Calculations on Y2ZnIn3 in Fmmm with r2SCAN meta-GGA yield an interband ε2 (0.5 eV) of 29, an interband ε2 (0.75 eV) of 24, an interband ε2 (1 eV) of 21, an interband ε2 (1.25 eV) of 22, an interband ε2 (1.5 eV) of 19 and an interband ε2 (2 eV) of 23.